Calculated properties

DFT-HSE06 predicts that K3Ag3Sb2 (R-3m) has a computed Eg^dir of 1.66 eV.

DFT-r2SCAN gives CN₂Ti₆ (No. 12) a modulus of rigidity of 120 GPa and an E-modulus of 296 GPa.